Task: estimate the DD-PBE0 on HSE06 geometries result for a defect pair of a C atom occupying an O lattice site and a La atom occupying a Hf lattice site in ordered Hf0.5Zr0.5O2 (Pc) (polar orthorhombic phase, Hf and Zr in alternate (001) planes, charge 0, spin 1/2, on the O site with 2 Hf and 2 Zr at a mean 2.19 Å, about C1 symmetry, nucleus: Zr with 7 O at 2.00 to 2.58 Å and 1 C at 2.15 Å, 2.15 Å from the atom with the most spin) (remark: this charge is never the stable one; the isotropic part is numerically unsure by about 3 MHz; the isotropic part lacks core polarization).
Answer: isotropic component of the ⁹¹Zr hyperfine tensor 9.03 MHz

Task: estimate the DD-PBE0 on HSE06 geometries result for a defect pair of a Ca atom occupying a Zr lattice site and a Ta atom occupying a Zr lattice site in monoclinic ZrO2 (P2_1/c) (charge -2, spin 1/2, about C1 symmetry, nucleus: Zr with 7 O at 2.06 to 2.27 Å, 3.43 Å from the atom with the most spin) (remark: hardly checked against measurements for such a metal; the isotropic part is numerically unsure by about 3 MHz; the isotropic part lacks core polarization).
Answer: isotropic component of the ⁹¹Zr hyperfine tensor -11.1 MHz